Computed values

LaPa7O19 in R3m, temperature: 300 by DFT (r2SCAN) → r2SCAN-BTE phonon thermal conductivity at 300 K, maximised over all directions 5.54 W/(m·K), isotropic average of the lattice thermal conductivity tensor at 300 K without isotopic disorder (phonon Boltzmann equation, r2SCAN meta-GGA) 4.77 W/(m·K), relative weight of four-phonon processes in the scattering of heat-conducting phonons at 300 K (r2SCAN Boltzmann transport) 4.4 %, phonon MFP at 50% of cumulative κ<sub>L</sub> at 300 K from the Boltzmann transport equation with r2SCAN 17.9 nm, lattice contribution to the thermal conductivity along a at 300 K (Boltzmann transport, r2SCAN functional) 5.54 W/(m·K), lattice contribution to the thermal conductivity along b at 300 K (Boltzmann transport, r2SCAN meta-GGA) 5.54 W/(m·K)
cesium lithium tin oxide Cs<sub>2</sub>Li<sub>2</sub>SnO<sub>4</sub> in P-1, triclinic, temperature: 300 by DFT (r2SCAN) → r2SCAN-BTE phonon thermal conductivity at 300 K, maximised over all directions 0.98 W/(m·K), isotropic average of the lattice thermal conductivity tensor at 300 K without isotopic disorder (phonon Boltzmann equation, r2SCAN meta-GGA) 0.87 W/(m·K), relative weight of four-phonon processes in the scattering of heat-conducting phonons at 300 K (r2SCAN Boltzmann transport) 15.0 %, phonon MFP at 50% of cumulative κ<sub>L</sub> at 300 K from the Boltzmann transport equation with r2SCAN 7.8 nm, lattice contribution to the thermal conductivity along a at 300 K (Boltzmann transport, r2SCAN functional) 0.93 W/(m·K), lattice contribution to the thermal conductivity along b at 300 K (Boltzmann transport, r2SCAN meta-GGA) 0.86 W/(m·K)